Computed values

ZnSc$_2$GeO$_6$ (P$\bar{3}$m1, trigonal) by rVV10 -> lowest Γ-point phonon frequency excluding acoustic modes (imaginary reported as negative) 53.24 cm^-1
Ba$_2$V$_2$Se$_2$OF$_2$ (I4/mmm, tetragonal), [100] axis strained uniaxially by -0.75% by GGA-PBEsol (remark: not the ground state; doubtful) -> lowest Γ-point phonon frequency excluding acoustic modes (imaginary reported as negative) -116.9 cm^-1
NaAgH$_3$ (I4/mmm, tetragonal) by HSE -> lowest Γ-point phonon frequency excluding acoustic modes (imaginary reported as negative) 119.2 cm^-1
NaCuS (P63/mmc) by GGA-PBEsol -> lowest Γ-point phonon frequency excluding acoustic modes (imaginary reported as negative) 62.45 cm^-1